Simulation summary

When LiGd$_{4}$AuO$_{8}$ (No. 65) is calculated with r2SCAN shifted to the HSE06 gap, the refractive index at 589 nm (along a) is 2.20, the refractive index at 589 nm (along b) is 2.02 and the refractive index at 589 nm (along c) is 2.20.
We ran r2SCAN+U+rVV10 shifted to the HSE06 gap on C$_{2}$H$_{6}$MnO$_{6}$ (No. 14) and found that its refractive index at 589 nm (along b) is 1.53, its refractive index at 589 nm (at 43° from c) is 1.53 and its refractive index at 589 nm (at 35° from a) is 1.61.
When KNpH2Br8 (P-1) is calculated with r2SCAN+rVV10 shifted to the HSE06 gap, the refractive index at 589 nm (at 42° from c) is 2.04, the refractive index at 589 nm (nearly perpendicular to the ac plane) is 2.13 and the refractive index at 589 nm (at 45° from a) is 2.16.
When C2H5Cd2N5O8S2 (P-1) is calculated with r2SCAN+rVV10 shifted to the HSE06 gap, the refractive index at 589 nm (at 22° from a) is 1.63, the refractive index at 589 nm (nearly perpendicular to the ab plane) is 1.77 and the refractive index at 589 nm (at 8° from b) is 1.78.